Computed values

Mg₂GeSiAs₄ (space group I-4, tetragonal) by r2SCAN → lowest Γ-point phonon frequency excluding acoustic modes (imaginary reported as negative) 81.31 cm^-1, ε_∞ (isotropic average) 9.356, direction-averaged n(0) 3.059
ScNb₂Si₂ (space group P4/mbm, tetragonal) by PBEsol (remark: without LO-TO splitting) → maximum zone-center phonon frequency (no LO-TO splitting) 458 cm^-1
niobium indium carbide (space group R-3m, rhombohedral), lattice fixed to that of Zr₂InC by r2SCAN → ρ_0λ within the basal plane 12.48 10⁻¹⁶ Ω m², ρλ along the c-axis 11.97 10⁻¹⁶ Ω m²
Sn₂Pt₂S₇Te (space group Cm, monoclinic) by HSE06 → theoretical electronic band gap 1.18 eV